Calculated properties

Crystal	Symmetry	System	Functional	Remark	Result
bilayer of BiTeCl (Te-Bi-Cl from the bottom) in AbC AbC stacking	-	stacking notation starts at the bottom, capitals mark anions	LDA	not checked against measurements	interlayer distance between facing atomic planes 2.789 angstrom; potential step ΔV (upper minus lower vacuum) -1717.1 mV; interlayer shear mode (SM) frequency for rigid layers 15.6 1/cm; interlayer breathing mode of rigid layers 24.5 1/cm
GaN(0001) with three F for every four top Ga atoms and adsorbed HBr	-	coverage 0.95 per nm², reacted: split into Br (on Ga) and H (on F), 1 Br-H bond opened	r²SCAN+rVV10	the slab has an unscreened polarization field	summed Bader charge over the original adsorbate atoms 0.27 e; E_vac(after adsorption) − E_vac(before adsorption) -0.37 eV
the gas-phase ligand exchange Ni(CH2CHCH2)2 + GeH4 → NiH(CH2CHCH2) + GeH3CH2CHCH2	-	-	ωB97M-V//ωB97X-D3(BJ)	not checked against measurements; the saddle lies below the separated products	enthalpy barrier at 298 K with respect to the free reactants on the singlet potential energy surface 77.9 kJ mol⁻¹
bare Ir(111) surface	-	band of the antisymmetric deformation of CH3 bonded to Al (2 modes per cell) at the reacting site before the step Cl* + AlMe2* → AlMe2Cl (earlier: AlMe2Cl monomer dissociates at its bond to Cl), lateral cell size 1.0 nm²	r²SCAN+rVV10	not checked against measurements	infrared intensity per cell for polarization perpendicular to the surface 0.1 km/mol
aqueous oxidation of the SiH2-Si back bond at an edge site of an H-capped Si10 cluster modelling silicon (100), by H2O2 with F⁻	-	stepwise oxidation mechanism, with 3 additional explicit waters, etchant as a preformed complex at 1 M	r²SCAN-D4/SMD//B3LYP-D4	this method missed its lab check	Gibbs free energy of association of the separated reactants into the reactant complex at 25 °C 23.2 kJ mol⁻¹; Gibbs free energy of the first transition state (Si-O bond formation and 2 H transfers) relative to the separated reactants at 25 °C 61.9 kJ mol⁻¹; Gibbs free energy of the intermediate (adduct) relative to the separated reactants at 25 °C 63.1 kJ mol⁻¹; Gibbs free energy change from the separate reactants to transition state 2 (Si–O bond formation, Si–Si and O–O bond rupture, H transfer) at 25 °C 63.1 kJ mol⁻¹; relative Gibbs energy of the post-reaction complex (25 °C, separated reactants as zero) -440.7 kJ mol⁻¹
zinc blende cadmium telluride	-	Zr_Cd center, charge +2, atom: Cd with 4 Te at 2.81 to 2.98 Å, 4.7 Å from the defect	HSE06 ΔSCF on r²SCAN geometries	such values missed their lab check, which had only other elements	binding-energy shift of the Cd 3d photoemission peak from its position in the defect-free material 0.59 eV
perovskite BaTiO3 with 2 Gd substituting for Ba and 1 Ba vacancy per 8 formula units	-	lowest-energy configuration found, zero stress, space group P4mm, pseudocubic axes with a ≤ b ≤ c	r²SCAN+rVV10	not checked against measurements; functionals give different forms of the perovskite cell; includes local shifts around the defects	mean polar displacement Δ_Ti along a 0.000 angstrom; polar displacement parallel to b averaged over titanium sites 0.000 angstrom; average Ti polar off-centering along c 0.283 angstrom
hafnium-doped In2O3 (Ia-3) containing 4.8×10²⁰ cm⁻³ of substitutional Hf_In (1.56% of that sublattice)	-	neutral dopant in a periodic supercell, site coordinated by 6 O, undoped r2SCAN lattice parameters, site symmetry 2, without SOC	r2SCAN	not checked against measurements; another form is close in energy, and other methods may prefer it	M_rms·V_cell for dopant scattering of electrons (q = 0.54 Å⁻¹, states 0.99 eV from Ec) 47 eV Å³
single germanium atom on the ruthenium (0001) surface covered by a full monolayer of hydrogen at fcc hollow sites	-	-	transition-state theory on rev-vdW-DF2	the same calculation in r2SCAN+rVV10 missed its lab check on barriers; the prefactor is assumed, and may be tenfold off	per-path rate constant for hopping in the lowest-barrier direction at 25 °C 0.011 s⁻¹; per-path rate constant for hopping in the lowest-barrier direction at 100 °C 13 s⁻¹; per-path rate constant for hopping in the lowest-barrier direction at 250 °C 43000 s⁻¹; per-path rate constant for hopping in the lowest-barrier direction at 400 °C 4.2e+06 s⁻¹
Al(CH3)F* → Al(CH3)* + F* on the Al-terminated NiAl(100) surface	-	-	rev-vdW-DF2	-	Al-F separation at the saddle point for the dissociating bond 2.92 angstrom; magnitude of the imaginary vibrational wavenumber at the saddle point, slab kept rigid 77 1/cm; zero-point energy correction to the forward activation energy -0.02 eV
ferroelectric lithium niobate	-	K_i center	r2SCAN	a lower state may be missing; the guest may have taken a host atom's site	N_unpaired (q = +1) 0.0
pseudomorphic Si0.5Ge0.5 on Si(001)	-	Ge atom (bonded to 2 Si at 2.39 to 2.69 Å and 2 Ge at 2.45 to 2.52 Å; 2.1 Å from the defect's centre; 6.6 Å into the Si0.5Ge0.5 from the interface) at a Ge vacancy (charge -2; 7.8 Å into the Si0.5Ge0.5 from the interface) in a stack	r²SCAN ΔSCF on HSE06 geometries	atoms' shifts narrowly missed their lab check; one small model of the interface	Ge 2p core-level shift relative to the mean binding energy inside defect-free Si0.5Ge0.5 -0.88 eV
amorphous InGaO_x (In/Ga = 1/5)	-	O atom (bonded to 3 Ga; 3.00 Å from the defect) at an O vacancy holding two H (charge 0; as two H on metals; the missing O was bonded to 1 In and 2 Ga; nearest metals Ga at 2.0 Å, In at 2.0 Å, Ga at 2.4 Å, Ga at 3.0 Å and Ga at 3.2 Å)	r2SCAN	not checked against measurements; a learned potential made the glass; with the core hole its sign may differ	O 1s binding energy shift in the initial-state approximation, relative to the O mean in the pristine film 0.37 eV; ΔEB(O 1s, initial state) with respect to the same site in the defect-free cell 0.30 eV
tetragonal TiAl (titanium aluminide)	#123	CuAu-type (L1_0), uniaxial strain along the (100) plane normal, no lateral relaxation	r2SCAN	run without spin, though a magnetic state lies lower at the highest stress	d(Ti–Ti) (most elongated Ti–Ti bond, tensile strain ε = 0%) 2.811 angstrom; d(Ti–Ti) (most elongated Ti–Ti bond, tensile strain ε = 1.2%) 2.828 angstrom; d(Ti–Ti) (most elongated Ti–Ti bond, tensile strain ε = 3%) 2.853 angstrom; d(Ti–Ti) (most elongated Ti–Ti bond, tensile strain ε = 6%) 2.896 angstrom; d(Ti–Ti) (most elongated Ti–Ti bond, tensile strain ε = 9%) 2.940 angstrom; d(Ti–Ti) (most elongated Ti–Ti bond, tensile strain ε = 12%) 2.984 angstrom
O migration (inward) at RuAl(100) (Al termination)	-	initial state: most stable subsurface site down to 2.15 Å, final state: most stable site 2.15–4.3 Å deep, moving atom: the most weakly adsorbed of 4 O per cell (5.6 nm⁻²), others remain adsorbed	RPBE on rescaled rev-vdW-DF2 geometries	not checked against measurements; metastable, as a structure with another adatom moved lies lower; a lower minimum on the outer side makes the barrier from there higher; the saddle leads to a state with another adatom moved; not the effective barrier, as the route passes a lower minimum that would trap the atom	transition-state energy relative to the initial state, excluding zero-point energy 1.14 eV
Rh(CH2CHCH2)(CO)2 + CH3OH → RhH(CH2CHCH2)(CH3O)(CO)2 (gas phase, oxidative addition)	-	-	ωB97M-V//ωB97X-D3(BJ)	this method missed its lab check on activation energies	enthalpy barrier at 298 K with respect to the free reactants on the singlet potential energy surface 167.6 kJ mol⁻¹